DFT results

DFT-PBE run on ordered SiAs0.5P0.5, 2D form finished: E_mix (reference: SiP and SiAs sheets of the same type) = 4.289 meV/atom